Simulation summary

Crystal; Symmetry; Method; Heat of formation [eV atom⁻¹]
CaScIn; P63/mmc; r²SCAN; -0.42
TiV2Se4S2; P3m1; r2SCAN+rVV10; -1.01
Y7SbAs5; Cmcm; r2SCAN+rVV10; -1.63
RbK2Ni2F7; I4/mmm; r2SCAN+U; -2.72
SrGe2B2O8; Pnma; r²SCAN; -2.42
Cs3In(SO4)3; R3c; r²SCAN; -1.87
KInThBr6; P-31c; r2SCAN+rVV10; -1.67
BaCaGa; I4mm; r²SCAN; -0.33
La4RhPtBr2; P2/m; r2SCAN+rVV10; -1.39
C10H18N2O5; P21; r2SCAN+rVV10; -0.46
Y2AuSn2; C2/m; r²SCAN; -0.82
MgSc2HfN4; P2/m; r²SCAN; -1.90
LaCu2Al2; I4/mmm; r²SCAN; -0.42
GdNpO4; P4/mmm; r²SCAN; -3.56
MgZr2Ir2; P4/mbm; r²SCAN; -0.75
ZnMn10N8; C2/m; r²SCAN; -0.48
SrAgSi; I-4m2; r²SCAN; -0.36
Ba2BiScO6; Fm-3m; r²SCAN; -2.68
C15H19NO3; P21; r2SCAN+rVV10; -0.21
Cs4CmO4; C2/m; r2SCAN+rVV10; -1.91
TlBiCoCl6; P312; r2SCAN+U+rVV10; -1.10
La4Zn3Ge; P4/mmm; r²SCAN; -0.44
ordered MgHf0.5Zr0.5; P21/m; r²SCAN; 0.04
CaScAs; P4/nmm; r²SCAN; -1.08